At the PET-OMat-S (machine-learned potential) level, BaAuBiSe<sub>3</sub> in P2<sub>1</sub>/m shows a bulk modulus B<sub>0</sub> of 32 GPa.